DFT results

| compound | space group | functional | single-crystal elastic constant C33 [GPa] | single-crystal elastic constant C44 [GPa] | intraband plasma frequency ωp (isotropic average) [eV] | Drude plasma frequency for light polarized in the basal plane [eV] | bare c-axis plasma frequency ωp,c [eV] | ρ × λ (directional average) [10⁻¹⁶ Ω m²] |
|---|---|---|---|---|---|---|---|---|
| Au2AgIn2Sn | P-4m2 | GGA-PBEsol | 97.58 | 12.31 | 6.363 | 6.719 | 5.583 | 12.93 |